{"formula": "reaction IrF6* + B* → IrF5* + BF* on the Ir(100) surface", "xc": "harmonic transition-state theory on rev-vdW-DF2", "remark": "this method missed its lab check on barriers", "log10 of the forward rate constant in s⁻¹ (200 °C, per site at unit coverages)": 5.1, "log10 of the forward rate constant in s⁻¹ (300 °C, per site at unit coverages)": 6.3, "log10 of the forward rate constant in s⁻¹ (400 °C, per site at unit coverages)": 7.2, "log10 of the backward rate constant in s⁻¹ (300 °C, per site at unit coverages)": -17.1}
{"formula": "elementary step H2* → 2H* on Mo(321) in the presence of 9.0 CO* per nm²", "case": "lateral cell area: 1.11 nm²", "xc": "harmonic transition-state theory on rev-vdW-DF2", "remark": "this method missed its lab check on clean surfaces' barriers; the layer has a lower arrangement that the search missed; the search may have missed a lower arrangement of the layer", "log10 of the forward rate constant in s⁻¹ (200 °C)": 11.6, "log10 of the forward rate constant in s⁻¹ (300 °C)": 11.8, "log10 of the forward rate constant in s⁻¹ (400 °C)": 12.0, "log10 of the reaction probability per collision from the gas (300 °C, if the layer doesn't block it)": -1.4}
{"formula": "reaction Ru(Me-amd)2(CO)2* → Ru(Me-amd)2(CO)* + CO* on Ru(0001) precovered with 13.2 Al per nm²", "case": "1.59 nm² cell, Me-amd: N,N'-dimethylacetamidinate", "xc": "harmonic transition-state theory on rev-vdW-DF2", "remark": "this method missed its lab check on clean surfaces' barriers; the surface itself rearranges; the search may have missed a lower arrangement of the layer; may be too fast, as any rise to the separated fragments isn't counted", "log10 of the forward rate constant in s⁻¹ (200 °C)": -5.8, "log10 of the forward rate constant in s⁻¹ (300 °C)": -3.2, "log10 of the forward rate constant in s⁻¹ (400 °C)": -1.3, "log10 of the reaction probability per collision from the gas (300 °C)": -9.5}
{"formula": "reaction Ni(CH2CHCH2)(Cp)* → Ni(cyclo[CCHCHCHCH])(CH2CHCH2)* + H* on Al/Ni-terminated NiAl(110) precovered with 22.4 Ni per nm²", "case": "lateral cell area: 0.94 nm²", "xc": "harmonic transition-state theory on rev-vdW-DF2", "remark": "this method missed its lab check on clean surfaces' barriers; the surface itself rearranges; the program warned about an electronic state; an adsorbate's ring lies on the surface, and has nearly left its metal; an adsorbed state may be short-lived; the barrier may be too high, as the path starts above the reactants' lowest state; only an estimate, as no saddle converged; may be too fast, as any rise to the separated fragments isn't counted", "log10 of the forward rate constant in s⁻¹ (200 °C)": 4.3, "log10 of the forward rate constant in s⁻¹ (300 °C)": 5.8, "log10 of the forward rate constant in s⁻¹ (400 °C)": 6.9}
{"formula": "the reaction Rh(C2H4)2(acac)* → Rh(C2H4)2* + acac* on Rh(211) precovered with 7.3 CO per nm²", "case": "1.78 nm² cell, acac: acetylacetonate", "xc": "harmonic transition-state theory on rev-vdW-DF2", "remark": "this method missed its lab check on clean surfaces' barriers; the barrier may be far too high, as the path may not begin at the reactant's lowest pose; a lower path may have been missed; may be too fast, as any rise to the separated fragments isn't counted", "log10 of the forward rate constant in s⁻¹ (200 °C)": 5.6, "log10 of the forward rate constant in s⁻¹ (300 °C)": 6.9, "log10 of the forward rate constant in s⁻¹ (400 °C)": 7.8, "log10 of the reaction probability per collision from the gas (300 °C, if the layer doesn't block it)": 0.0}
{"formula": "step in which adsorbed Cu(dmap)2 gives adsorbed Cu(CH3N(CH3)CH2CH(CH2)O)(dmap) and adsorbed H on Al-terminated θ-CuAl2(001) precovered by 3.8 CH3 per square nanometre", "case": "1.83 nm² cell, dmap: 1-dimethylamino-2-propoxide", "xc": "harmonic transition-state theory on rev-vdW-DF2", "remark": "this method missed its lab check on clean surfaces' barriers; the surface itself rearranges; the layer rearranges into a higher form than its reference, and a lower one may exist; a pose with a barely broken bond is lower; an adsorbed state may be short-lived; the search may have missed a lower arrangement of the layer; may be too fast, as any rise to the separated fragments isn't counted", "log10 of the forward rate constant in s⁻¹ (200 °C)": -1.3, "log10 of the forward rate constant in s⁻¹ (300 °C)": 1.2, "log10 of the forward rate constant in s⁻¹ (400 °C)": 2.9}
{"formula": "reaction Ru(acac)3* → Ru(acac)2* + acac* on Al-terminated RuAl(100) precovered with 14.9 Al per nm²", "case": "1.61 nm² cell, acac: acetylacetonate", "xc": "harmonic transition-state theory on RPBE//rev-vdW-DF2", "remark": "the layer is metastable; may be too fast, as any rise to the separated fragments isn't counted", "log10 of the forward rate constant in s⁻¹ (200 °C)": 12.3, "log10 of the forward rate constant in s⁻¹ (300 °C)": 12.5, "log10 of the forward rate constant in s⁻¹ (400 °C)": 12.6, "log10 of the reaction probability per collision from the gas (300 °C)": -2.4}
{"formula": "reaction cyclo[CH(Si)CHCHCHCH]* → (Cp)* + Si* on Co/Si-terminated CoSi2(110)", "xc": "harmonic transition-state theory on optB88-vdW//rev-vdW-DF2", "remark": "the same calculation in rev-vdW-DF2 missed its lab check on barriers", "log10 of the forward rate constant in s⁻¹ (200 °C)": 6.4, "log10 of the forward rate constant in s⁻¹ (300 °C)": 7.5, "log10 of the forward rate constant in s⁻¹ (400 °C)": 8.3, "log10 of the backward rate constant in s⁻¹ (300 °C, per site at unit coverages)": 8.3}
{"formula": "MoOCl4* + SiCl3* → MoOCl3* + SiCl4* over the Mo/Si-terminated (110) surface of the tetragonal polymorph of MoSi2", "xc": "harmonic transition-state theory on optB88-vdW//rev-vdW-DF2", "remark": "the same calculation in rev-vdW-DF2 missed its lab check on barriers", "log10 of the forward rate constant in s⁻¹ (200 °C, per site at unit coverages)": 6.5, "log10 of the forward rate constant in s⁻¹ (300 °C, per site at unit coverages)": 7.6, "log10 of the forward rate constant in s⁻¹ (400 °C, per site at unit coverages)": 8.4, "log10 of the backward rate constant in s⁻¹ (300 °C, per site at unit coverages)": 4.8}
{"formula": "reaction ScBr3* + Al* → ScBr2* + AlBr* on Al/Sc-terminated Al3Sc(111) precovered with 16.4 Al per nm²", "case": "lateral cell area: 1.16 nm²", "xc": "harmonic transition-state theory on rev-vdW-DF2", "remark": "this method missed its lab check on clean surfaces' barriers; the surface itself rearranges; the layer rearranges into a lower form than its reference; an adsorbed state may be short-lived; may be too fast, as any rise to the separated fragments isn't counted", "log10 of the forward rate constant in s⁻¹ (200 °C, per site at unit coverages)": 6.3, "log10 of the forward rate constant in s⁻¹ (300 °C, per site at unit coverages)": 7.4, "log10 of the forward rate constant in s⁻¹ (400 °C, per site at unit coverages)": 8.2}
{"formula": "CH3C(C)O(ads) → CH3CO(ads) + C(ads) on Pt(111)", "xc": "harmonic transition-state theory on r2SCAN+rVV10//rev-vdW-DF2", "remark": "the same calculation in rev-vdW-DF2 missed its lab check on barriers", "log10 of the forward rate constant in s⁻¹ (200 °C)": 2.6, "log10 of the forward rate constant in s⁻¹ (300 °C)": 4.4, "log10 of the forward rate constant in s⁻¹ (400 °C)": 5.6, "log10 of the backward rate constant in s⁻¹ (300 °C, per site at unit coverages)": 2.7}
{"formula": "surface reaction cyclo[C(CH2)CHCHCHCH](ads) → cyclo[C(CH)CHCHCHCH](ads) + H(ads) on HfN(100) with mixed Hf/N termination", "xc": "harmonic transition-state theory on RPBE//rev-vdW-DF2", "log10 of the forward rate constant in s⁻¹ (200 °C)": -5.5, "log10 of the forward rate constant in s⁻¹ (300 °C)": -2.3, "log10 of the forward rate constant in s⁻¹ (400 °C)": -0.1, "log10 of the backward rate constant in s⁻¹ (300 °C, per site at unit coverages)": 4.1, "log10 of the reaction probability per collision from the gas (300 °C)": -2.5}